Calculated properties

## Ni3ZnAl2 [No. 123], (110) slab, 8.1 Å thick film
DFT-PBEsol results
calculated band gap Eg: 0.00 eV